DFT results

When HexSH adsorbed on bare θ-TaN(0001), ending in Ta (coverage 1.12 per nm², intact) is calculated with rev-vdW-DF2 (remark: the same calculation in r2SCAN+rVV10 missed its lab check; the surface is metastable, as it has a lower form; at best metastable, as a reacted form is lower in r2SCAN+rVV10), the adsorption energy E_ads (negative = exothermic) is -2.44 eV.
When thiophene adsorbed on bare monoclinic WO3(001) (molecular adsorption, coverage 0.92 nm⁻²) is calculated with RPBE-D3//r2SCAN+rVV10 (remark: not checked against measurements), the adsorption energy E_ads (negative = exothermic) is -0.65 eV.
We ran optB88-vdW//rev-vdW-DF2 on Al(CH3)F2 adsorbed on Al-terminated Al3Ta(110) (remark: the same calculation in rev-vdW-DF2 missed its lab check) and found that its E_ads (negative if bound) is -2.10 eV and its energy of formation from Al(s), CH4(g), HF(g) and H2(g) is -4.45 eV.
We ran rev-vdW-DF2//r2SCAN+rVV10 on SiH(NMe2)3 adsorbed on bare Cu2O(111) (molecular adsorption, coverage 0.81 nm⁻²) (remark: not checked against measurements; at best metastable, as a reacted form is lower in r2SCAN+rVV10) and found that its adsorption energy E_ads (negative = exothermic) is -1.40 eV.
When atomic F adsorbed on fluorinated monoclinic ZrO2(001), with 7.5 bridging F per nm² (coverage 0.93 per nm²) is calculated with HSE06-D3//r2SCAN+rVV10 (remark: not checked against measurements), the adsorption energy E_ads (negative = exothermic) is -1.89 eV and the E_ads (vs. ½ F2) is -1.11 eV.
We ran rev-vdW-DF2 on N(CH3)3* on Al-terminated Al3Ti(110) (remark: this method missed its lab check) and found that its E_ads (negative if bound) is -1.04 eV and its formation energy relative to CH4(g), NH3(g) and H2(g) is 1.58 eV.
When Al(NMe2)3 adsorbed on Si(100)-(2×1), with one H on each dimer atom (coverage 0.85 per nm², intact) is calculated with r2SCAN+rVV10 (remark: not checked against measurements; counts from the monomer, though the vapour can be largely dimers; at best metastable, as a reacted form is lower in r2SCAN+rVV10), the adsorption energy E_ads (negative = exothermic) is -0.63 eV.
We ran ωB97M-V//r2SCAN+rVV10 on MeOH adsorbed on hydroxylated rutile SnO2(110), with 4.7 terminal OH and 4.7 bridging OH per nm² (coverage 0.78 per nm², intact) (remark: not checked against measurements; depends on the slab's thickness) and found that its adsorption energy E_ads (negative = exothermic) is -0.61 eV.
When H2S adsorbed on Si0.5Ge0.5(100)-(2×1), with one Cl on each dimer atom (coverage 0.82 per nm², intact) is calculated with r2SCAN+rVV10 (remark: not checked against measurements; one random arrangement of the alloy), the adsorption energy E_ads (negative = exothermic) is -0.17 eV.
When tBuCOOH adsorbed on amorphous SiO2 with 2.1 OSiMe3 and 2.1 OH per nm² (molecular adsorption, coverage 0.69 nm⁻²) is calculated with ωB97M-V//r2SCAN+rVV10 (remark: not checked against measurements; distant slab atoms move, so it may depend on the cell's size; one small patch, and a learned potential made the glass; the surface is metastable, as it has a lower form; at best metastable, as a reacted form is lower in r2SCAN+rVV10), the adsorption energy E_ads (negative = exothermic) is -0.82 eV.
We ran rev-vdW-DF2 on MeSH adsorbed on W(110), with half a layer of O in threefold hollows (2×1) (molecular adsorption, coverage 0.88 nm⁻²) (remark: not checked against measurements; at best metastable, as a reacted form is lower in r2SCAN+rVV10) and found that its adsorption energy E_ads (negative = exothermic) is -1.01 eV.
When EtI adsorbed on hydroxylated anatase TiO2(001), with 4.7 terminal OH per nm² (molecular adsorption, coverage 0.78 nm⁻²) is calculated with ωB97M-V//r2SCAN+rVV10 (remark: not checked against measurements; the real surface's reconstruction is left out), the adsorption energy E_ads (negative = exothermic) is -0.57 eV.
We ran rev-vdW-DF2//r2SCAN+rVV10 on octafluorocyclobutane adsorbed on amorphous HfO2 with 6.7 OH per nm² (molecular adsorption, coverage 0.84 nm⁻²) (remark: not checked against measurements; one small patch, and a learned potential made the glass) and found that its adsorption energy E_ads (negative = exothermic) is -0.44 eV.
We ran optB88-vdW//rev-vdW-DF2 on SiH4* on Si-terminated NiSi2(111) (remark: the same calculation in rev-vdW-DF2 missed its lab check) and found that its E_ads (negative if bound) is -0.26 eV.
We ran rev-vdW-DF2 on Te(iPr)2 adsorbed on bare Cu(111) (molecular adsorption, coverage 0.67 nm⁻²) (remark: the same calculation in r2SCAN+rVV10 missed its lab check) and found that its adsorption energy E_ads (negative = exothermic) is -1.45 eV.
When AlMe2(OiPr) adsorbed on bare Co(0001) (molecular adsorption, coverage 0.68 nm⁻²) is calculated with vdW-DF2 (remark: the same calculation in r2SCAN+rVV10 missed its lab check; counts from the monomer, though the vapour can be largely dimers; at best metastable, as a reacted form is lower in r2SCAN+rVV10), the adsorption energy E_ads (negative = exothermic) is -0.92 eV.
We ran r2SCAN+rVV10 on SiHCl3 adsorbed on bare Rh(111) (coverage 1.01 per nm², intact) (remark: this method missed its lab check; at best metastable, as a reacted form is lower in r2SCAN+rVV10) and found that its adsorption energy E_ads (negative = exothermic) is -0.76 eV.
We ran rev-vdW-DF2 on the BHBr2 adsorbate on Mo(111) (remark: this method missed its lab check) and found that its E_ads (negative if bound) is -2.90 eV and its formation energy relative to HBr(g), BH3(g) and H2(g) is -4.46 eV.
We ran HSE06-D3//r2SCAN+rVV10 on Ta(NtBu)(NEt2)3 adsorbed on bare bixbyite Y2O3(111) (molecular adsorption, coverage 0.52 nm⁻²) (remark: not checked against measurements) and found that its adsorption energy E_ads (negative = exothermic) is -3.25 eV.
We ran RPBE//rev-vdW-DF2 on SiH3I on the Ni/Si-terminated NiSi(010) surface (b < a < c setting) (remark: the same calculation in rev-vdW-DF2 missed its lab check; some starts fell apart, so it may be short-lived) and found that its E_ads (negative if bound) is -0.24 eV and its formation energy relative to SiH4(g), HI(g) and H2(g) is -0.86 eV.
When cyclo-C(CH2CH3)CH2CH2CHCHCH adsorbed on Ru(0001) is calculated with rev-vdW-DF2 (remark: this method missed its lab check), the E_ads (negative if bound) is -2.53 eV and the formation energy ΔEf with respect to gaseous CH4 and H2 is 5.10 eV.
When dicobalt hexacarbonyl tert-butylacetylene adsorbed on bare amorphous InGaZnO4 (molecular adsorption, coverage 0.86 nm⁻²) is calculated with RPBE-D3//r2SCAN+rVV10 (remark: not checked against measurements; one small patch, and a learned potential made the glass), the adsorption energy E_ads (negative = exothermic) is -1.06 eV.
When dicobalt hexacarbonyl tert-butylacetylene adsorbed on bare α-Al2O3(0001) (molecular adsorption, coverage 0.73 nm⁻²) is calculated with rev-vdW-DF2//r2SCAN+rVV10 (remark: not checked against measurements; a bond of the surface opens), the adsorption energy E_ads (negative = exothermic) is -1.83 eV.
When N2 adsorbed on bare AlN(10-10) (coverage 1.08 per nm², intact) is calculated with ωB97M-V//r2SCAN+rVV10 (remark: not checked against measurements), the adsorption energy E_ads (negative = exothermic) is -0.40 eV.
When PhSH adsorbed on bare RuO2(110) (coverage 0.85 per nm², intact) is calculated with vdW-DF2 (remark: the same calculation in r2SCAN+rVV10 missed its lab check; at best metastable, as a reacted form is lower in r2SCAN+rVV10), the adsorption energy E_ads (negative = exothermic) is -1.79 eV.
We ran rev-vdW-DF2 on HCHO on the Si-terminated PtSi(011) surface (axes b < a < c) (remark: this method missed its lab check) and found that its E_ads (negative if bound) is -2.01 eV and its formation energy relative to CH4(g), H2O(g) and H2(g) is 0.33 eV.
When HfBr4/TiN(100), clean surface (molecular adsorption, coverage 0.86 nm⁻²) is calculated with rev-vdW-DF2 (remark: the same calculation in r2SCAN+rVV10 missed its lab check), the adsorption energy E_ads (negative = exothermic) is -3.27 eV.
We ran RPBE//rev-vdW-DF2 on MoF4 adsorbed on Si-terminated Mo5Si3(110) (remark: the same calculation in rev-vdW-DF2 missed its lab check) and found that its E_ads (negative if bound) is -1.23 eV and its reaction energy of formation from solid molybdenum, gaseous HF and gaseous H2 is -1.26 eV.
We ran rev-vdW-DF2 on CoCp(CO)2 adsorbed on Al/Co-terminated CoAl(110) (remark: this method missed its lab check; the program warned about an electronic state) and found that its E_ads (negative if bound) is -2.89 eV and its energy of formation from Co(s), CH4(g), H2O(g) and H2(g) is 6.86 eV.
When H2Se on clean Ge(100)-p(2×2) with buckled dimers (molecular adsorption, coverage 0.78 nm⁻²) is calculated with r2SCAN+rVV10 (remark: this method missed its lab check; at best metastable, as a reacted form is lower in r2SCAN+rVV10), the adsorption energy E_ads (negative = exothermic) is -0.87 eV.
When NiCp2 adsorbed on Ni-terminated δ-Ni2Si(100) (axes b < a < c) is calculated with optB88-vdW//rev-vdW-DF2 (remark: the same calculation in rev-vdW-DF2 missed its lab check), the E_ads (negative if bound) is -1.68 eV and the reaction energy of formation from solid nickel, gaseous CH4 and gaseous H2 is 11.19 eV.
We ran RPBE//rev-vdW-DF2 on AlH3(N(CH3)3) adsorbed on Al/Rh-terminated RhAl(110) (remark: the same calculation in rev-vdW-DF2 missed its lab check) and found that its E_ads (negative if bound) is -2.24 eV and its energy of formation from Al(s), CH4(g), NH3(g) and H2(g) is 1.13 eV.